Q: What does PBEsol give for Ba2MnB2O6 [R-3m, No. 166] (remark: not the ground state)?
A: The average electron effective mass is 2.62 m0.

Task: estimate the rSCAN result for Ag6SbPS6 [R3].
Answer: average electron effective mass 0.43 m0

Q: What does PBEsol+U give for Cu2HgSiSSe3 [Cm, No. 8]?
A: The average electron effective mass is 0.07 m0.

Q: What does r2SCAN give for Nb2MoO8 [Cmm2, No. 35] ((001) plane strained biaxially by +3%) (remark: doubtful)?
A: The average electron effective mass is 2.59 m0.

Task: estimate the PBEsol result for SrZnAsH [R-3m, No. 166] (using the CaZnAsH cell parameters).
Answer: average electron effective mass 0.33 m0

Q: What does GLLB-SC give for YHCl2 [P6_3/mmc, No. 194]?
A: The average electron effective mass is 1.56 m0.

Task: estimate the MS2 result for Ba2BiTaO6 [C2/m, No. 12].
Answer: average electron effective mass 0.49 m0

Q: What does optB88-vdW give for C10H5ClO3 [P-1, No. 2] (under an applied pressure of 6 GPa)?
A: The average electron effective mass is 2.50 m0.

Task: estimate the r2SCAN result for BaSiF6 [R-3, No. 148] (using the SrSiF6 cell parameters).
Answer: average electron effective mass 0.58 m0

Task: estimate the MS0 result for BaCa3S4 [P4/mmm, No. 123].
Answer: average electron effective mass 0.46 m0

Task: estimate the HSE06+D3(BJ) result for LiCaCl3 [Cmc21].
Answer: average electron effective mass 0.47 m0

Experimentally, Nb2O5 (α) has an electron mass of 4 m_e (oxygen-deficient, n-type, Seebeck effect).
Task: estimate the rev-vdW-DF2 result for Nb2O5 [P-1, No. 2] (under an applied pressure of 12 GPa).
Answer: average electron effective mass 1.34 m0

Q: What does LDA give for MgGeAs2 [I-42d, No. 122] (under biaxial strain of +2.4% in the (100) plane, other dimensions fixed)?
A: The average electron effective mass is 0.04 m0.

Q: What does r2SCAN give for Pb3MgS4 [P4/mmm, No. 123]?
A: The average electron effective mass is 0.17 m0.

Task: estimate the vdW-DF-cx result for InGa5Te3Se3 [Cm, No. 8] (under biaxial strain of +1% in the (001) plane, other dimensions fixed).
Answer: average electron effective mass 0.26 m0

Task: estimate the r2SCAN result for InIrF6 [R-3, No. 148].
Answer: average electron effective mass 1.75 m0

Q: What does rev-vdW-DF2 give for ZnSnSSe [P6_3mc, No. 186] ((0001) plane strained biaxially by +1%)?
A: The average electron effective mass is 0.42 m0.

Task: estimate the LDA result for ScGaN2 [P3m1, No. 156] (under an applied pressure of 1.5 GPa).
Answer: average electron effective mass 0.22 m0

Q: What does PBEsol give for Hf2ZrSiO8 [Pm] (on the lattice of Hf2ZrTiO8)?
A: The average electron effective mass is 1.25 m0.

Q: What does rVV10 give for C10H15N3O8 [P1] (at 2 GPa) (remark: doubtful)?
A: The average electron effective mass is 6.55 m0.

Task: estimate the PBEsol result for Li2MoO4 [Fd-3m].
Answer: average electron effective mass 2.27 m0

Q: What does AM05 give for NaMgYI6 [P312, No. 149]?
A: The average electron effective mass is 0.78 m0.

Task: estimate the LDA result for CsSrCO3F [P-6m2, No. 187].
Answer: average electron effective mass 0.50 m0

Q: What does PBEsol give for Sc2In3YN6 [P3m1, No. 156]?
A: The average electron effective mass is 0.50 m0.